Hf<sub>3</sub>TaAl<sub>8</sub> [R3m, no. 160] by r2SCAN → intraband plasma frequency 3.53 eV, root-mean-square Fermi velocity 4.20 ×10⁵ m/s, bulk resistivity × electron mean free path 18.5 ×10⁻¹⁶ Ω m², lowest plasma frequency ω<sub>p</sub> 3.46 eV, maximum Drude plasma frequency 3.66 eV, resistivity × MFP along the best axis 17.6 ×10⁻¹⁶ Ω m²
GaPuCl<sub>5</sub> [C2/c, no. 15] by r²SCAN+rVV10 → conduction-band effective mass 3° off the bc-plane normal 0.70 m₀, electron effective mass along [010] 1.4 m₀, electron effective mass in a direction tilted 3 degrees from the c axis 2.5 m₀